{"formula": "gaseous La(NCO)3", "case": "name: tris(isocyanato)lanthanum", "xc": "ωB97X-D3(BJ)", "Hirshfeld charge on the La atom [e]": 1.27, "Hirshfeld charge on each isocyanato ligand [e]": -0.42}